Calculated properties

* B at the Σ3 (112)[1-10] coherent twin boundary in bcc W, at interstitial sites, 8.13 atoms nm⁻² of solute: PBEsol + Landauer transport (remark: the same calculation in r2SCAN missed its lab check on pure metals' clean boundaries; may not be converged) specific resistance added to the clean boundary's 0.281 fΩ m², specific resistance 1.24 fΩ m², mean electron reflection probability 53.4 %, Landauer conductance per area 0.4292 ×10¹⁵ S/m²
* Mo at the Σ7 (321)[-111] symmetric tilt grain boundary in fcc Ir, substituting for Ir, 3.62 solute atoms per nm²: PBEsol + Landauer transport (remark: the same calculation in r2SCAN missed its lab check on pure metals' clean boundaries; the solute hardly binds there; the solute's site lies off the boundary plane; may not be converged) specific resistance added to the clean boundary's 0.177 fΩ m², specific resistance 0.900 fΩ m², mean electron reflection probability 64.5 %, Landauer conductance per area 0.7163 ×10¹⁵ S/m²
* F at the [1-10]-tilt Σ11 (332) symmetric grain boundary in fcc Cu, occupying Cu lattice sites, 0.83 solutes per nm²: LAK + Landauer transport (remark: the same calculation in r2SCAN missed its lab check on pure metals' clean boundaries; may not be converged) specific resistance added to the clean boundary's 0.092 fΩ m², specific resistance 0.279 fΩ m², mean electron reflection probability 23.8 %, Landauer conductance per area 0.8540 ×10¹⁵ S/m²